{"formula": "chromium palladium nickel phosphide (CrPd2Ni3P3)", "sg": "Amm2", "xc": "DFT (PBEsol)", "energy of mixing ΔE_mix (reference states: PdNiP and CrNiP, both in space group P-62m) [meV per atom]": -16.17, "isotropic Poisson ratio (VRH)": 0.351, "longitudinal wave speed cL in a polycrystal [km/s]": 6.008, "shear sound speed (polycrystalline) [km/s]": 2.877, "Debye temperature ΘD from the average sound velocity [K]": 422.9}